Simulation summary

Within PBE, the LiCuS(11-20) surface (space group P6_3/mmc, #194) (thickness t = 9.7 Å) is found to have an ionization energy of 5.5 eV.
Within HSE06@PBE, a freestanding sheet of BeCl2 (space group P-3m1, #164) (3 monolayers) is found to have an ionization energy of 8.5 eV.
Within LDA, a freestanding sheet of ordered W0.5Mo0.5S2 (space group Pmmn, #59) (1L) is found to have an ionization energy of 6.1 eV.
Within LDA, the (110) surface of α-CsCl (space group Pm-3m) (14.4 Å film) is found to have an ionization energy of 5.5 eV. As measured, CsCl (Pm-3m) has an ionisation energy of 7.71 eV (photoelectric threshold).
the In3P2Sb(11-20) surface (space group P3m1, #156) (thickness t = 8.6 Å) was studied in PBE, where its ionization energy equals 4.9 eV.
Within PBE, the Sc4YN5(100) surface (space group C2/m, #12) (thickness t = 18.8 Å) is found to have an ionization energy of 3.8 eV.
Within RPBE+D3, a freestanding sheet of BiSb3Se2Te4 (space group Cm, #8) (2 monolayers) (remark: doubtful) is found to have an ionization energy of 4.5 eV.
The (11-20) surface of A-type Y2O3 (space group P-3m1) (9.2 Å film) was studied in LDA, where its ionization energy equals 4.6 eV.
A freestanding sheet of Hf3S3TeSe2 was studied in revTPSS, where its ionization energy equals 5.5 eV.
Within PBEsol, the (11-20) surface of Si2CGe (space group R3m) (3.4 Å film) is found to have an ionization energy of 4.9 eV.
A freestanding sheet of Bi3SbTe6 (space group Cm, #8) (2 monolayers) was studied in PBEsol+D3, where its ionization energy equals 4.8 eV.
The (010) facet of demicheleite-(I) (BiSI) (space group Pnma, #62) (thickness t = 4.2 Å) was studied in BLYP, where its ionization energy equals 5.9 eV. When BiSI (Pnma) is measured, the ionisation energy is 6.1 eV (approximate; BiOI contamination observed on sample surface).
A freestanding sheet of InSe (space group R3m, #160) (1L) was studied in PBE0@PBE, where its ionization energy equals 6.8 eV.
the Ga3Al2P2As3(11-20) surface (space group R3m, #160) (thickness t = 8.0 Å) was studied in PBE+D3(BJ), where its ionization energy equals 5.2 eV.
Within WC, the NaSbO2(110) surface (space group C2/c, #15) (thickness t = 9.2 Å) is found to have an ionization energy of 4.0 eV.
A freestanding sheet of As2S3 was studied in PBE, where its ionization energy equals 5.6 eV.
A freestanding sheet of ordered GaSe0.875S0.125 was studied in HSE06@PBE (remark: doubtful), where its ionization energy equals 6.4 eV.
The (11-20) surface of Ga3PAs2 (space group P3m1) (7.9 Å film) was studied in PBEsol, where its ionization energy equals 5.1 eV.
Within PBE, the YAl3N4(11-20) surface (space group P3m1, #156) (thickness t = 4.9 Å) is found to have an ionization energy of 4.3 eV.
The (0001) surface of SrCd2As2 (space group P-3m1) (14.7 Å film) was studied in PBE+D3, where its ionization energy equals 4.1 eV.
Within revPBE, the Na2Te(111) surface (space group Fm-3m, #225) (thickness t = 8.2 Å) is found to have an ionization energy of 4.0 eV.
Within PBE, the LaY3O6(010) surface (space group Cm, #8) (thickness t = 3.7 Å) is found to have an ionization energy of 4.6 eV.
The (010) surface of GeSi2N4 (space group P21/m) (7.4 Å film) was studied in r2SCAN, where its ionization energy equals 6.1 eV.
Within HSE06, the (001) surface of Mg2ZnO3 (space group Immm) (4.5 Å film) is found to have an ionization energy of 4.9 eV.